Simulation summary

Crystal	Symmetry	System	Method	Result
SrLa8Sc7O24	P-1	-	HSE06	crystallographic density Dx 5.74 g/cm3; decomposition energy ΔEd (compound minus competing phases) 75 meV per atom
YSc2Mg2	Cmcm	(021) surface	PBEsol	surface energy γ 1.14 J m⁻²